## InLiRh₂ in No. 225
HISS results
remark: without LO-TO splitting
top zone-centre optical mode: 390 1/cm

## O1-nickel(IV) oxide in No. 164, +1.5% uniaxial deformation along [1-100]
PET-MAD-S 1.6+D3(BJ) (machine-learned potential) results
volume per atom: 10 A^3/atom

## FGaMoO₄ in No. 129, pressurized to 12 GPa
r²SCAN results
remark: without LO-TO splitting
top zone-centre optical mode: 1052 1/cm

## Ba2BiSbO6 in C2/m, +3% uniaxial strain along [100]
r2SCAN+D3(BJ)-ATM+SOC results
calculated direct band gap: 2.994 eV